Computed values

| Crystal | Symmetry | Case | Functional | Remark | Result |
|---|---|---|---|---|---|
| B2NP | P-4m2 | - | r²SCAN | - | length of lattice vector a 2.904 Å; unit-cell parameter c 8.164 Å; mass per unit volume 3.213 g/cm3; mean nearest-neighbor separation 1.751 Å; min. N–1NN distance 1.675 Å; longest N–neighbour distance in the first coordination sphere 1.690 Å |
| Cs2GeClBr5 | I4mm | - | LDA | - | E_form -1.5 eV per atom |
| InAl2SbAs2 | P3m1 | - | PBEsol | - | C33 114.0 GPa; C44 27.11 GPa; Hill-averaged Poisson ratio 0.279; HV (empirical estimate) 4.628 GPa; longitudinal sound speed in the polycrystalline material 4.684 km s⁻¹; speed of sound (shear waves, polycrystal) 2.594 km s⁻¹ |
| Rb2NaP (rubidium sodium phosphide) | P63/mmc | - | AM05 | - | E_form -0.3 eV per atom |
| TiAgAl | P63/mmc | - | LDA | - | DOS within ~0.2 eV of EF 0.973 states/eV per atom |
| LaMg6In2 | P4/mmm | on the lattice of SrMg6In2 | r²SCAN | without LO-TO splitting | top zone-centre optical mode 247 cm^-1 |
| In-Ga compound InGa2 | Fd-3m | on the lattice of MgGa2 | PBEsol+SOC | - | DOS within ~0.2 eV of EF 0.387 states/eV per atom |
| As1 Sb3 Se4 Te2 | R3m | - | MVS | - | directionally averaged hole effective mass (harmonic mean) 0.303 m_e |